DFT results

TiPt3Cu2 in Cmmm, No. 65 by r2SCAN meta-GGA → average net Bader charge per Ti atom 1.66 e, average net Bader charge per Pt atom -0.73 e, average net Bader charge per Cu atom 0.27 e
PbGa2UCl8 in P2/m by r2SCAN+rVV10 → dNN(U–Cl) 2.56 angstrom, dNN(Ga–Cl) 2.71 angstrom, dNN(Pb–Cl) 2.85 angstrom